Calculated properties

compound & symmetry & functional & remark & result \\
\hline
tetragonal BiAg3Te4 & I-42m & r²SCAN+rVV10 & - & mass density 6.51 g cm⁻³; decomposition energy (negative if stable) 135 meV per atom; crystal binding energy relative to isolated atoms 2.75 eV/atom; Fermi-level density of states 0.46 per eV per atom \\
SrRh12B6 & R-3m & r2SCAN & - & mean atomic volume 12.7 Å³/atom \\
hexagonal NiNd2Sb2 & P6_3mc & r²SCAN+rVV10 & 4f moments left out & net spin moment 0.00 μB per atom \\
(10-11) hexagonal GaNi3Ta2 surface & P6_3/mmc & r2SCAN & - & surface energy 2.59 J/m^2 \\
(100) cubic Fe7Mn surface & Im-3m & r2SCAN & - & surface energy 2.08 J/m^2 \\
orthorhombic TaTi4B6 & Cmmm & r2SCAN & - & mass density 6.52 g cm⁻³; decomposition energy (negative if stable) 41 meV per atom; crystal binding energy relative to isolated atoms 6.73 eV/atom; Fermi-level density of states 0.41 per eV per atom \\
tetragonal GaNi5As & P4/mmm & r2SCAN & - & net spin moment 0.00 μB per atom \\
rhombohedral Ta4Li2O11 & R-3c & r2SCAN & - & modulus of elasticity in shear 53 GPa; Young's modulus (Y) 143 GPa \\